Computed values

Formula; Space group; System; Theory; Remark; Result
Cu2HPS4; P1; -; PET-OMAD-S (machine-learned potential); -; formation energy from the elements -0.3 eV per atom
rhombohedral MgTe; R-3m, rhombohedral; neutral fluorine at an interstitial site, 28-atom cell, Mg-rich growth conditions; r2SCAN+rVV10; doubtful: it includes the strain energy of another functional's geometry; E_form -3.1 eV